DFT results

Electrons in LaLuO3 (space group R-3) was studied in HSE06 + spin-orbit coupling, where its Seebeck coefficient at 300 K and a carrier concentration of 1e+18 cm⁻³ equals -418 μV/K, its Seebeck coefficient at 300 K and a carrier concentration of 1e+19 cm⁻³ equals -227 μV/K, its Seebeck coefficient at 300 K and a carrier concentration of 1e+20 cm⁻³ equals -79 μV/K and its Seebeck coefficient at 300 K and a carrier concentration of 1e+21 cm⁻³ equals -63 μV/K.